Computed values

1. silicon (Si) [No. 11]: r²SCAN shifted to the HSE06 gap refractive index extrapolated to infinite wavelength 3.36, ε_inf 11.3, 589 nm refractive index 3.85, long-wavelength refractive-index anisotropy 0.137, 589 nm birefringence 0.288, lowest photon energy with direct absorption coefficient α_dir ≥ 1 μm⁻¹ 2.00 eV; vs measured: Si (Fd-3m): refractive index 3.42 (infrared); Si (phase not stated): electronic permittivity 12 (below interband, above phonon frequencies)
2. C16H20CaO12P2 [No. 2]: r²SCAN + SOC spin splitting ΔEVB 0.00 meV, α (VB spin splitting) 0.00 eV Å, conduction-band spin splitting Δc 0.00 meV, spin-splitting strength α in the conduction band 0.00 eV Å
3. SrCaCuGe3 [Fmmm]: r²SCAN ε1 at 633 nm 13, imaginary part of the dielectric function at 633 nm 18
4. Tb5Au2Bi [No. 140]: r²SCAN intraband plasma frequency 2.23 eV, Fermi velocity vF (rms) 2.51 ×10⁵ m/s, interconnect figure of merit ρλ 26.4 ×10⁻¹⁶ Ω m², minimum plasma frequency 2.10 eV, ωp,max 2.47 eV, best-axis ρλ 23.1 ×10⁻¹⁶ Ω m²